optB88-vdW predicts that ordered Sr0.75Ca0.25ClBr (space group Cm, #8) has an energy of mixing from SrClBr and CaClBr in the P21/m structure of 4.225 meV/atom.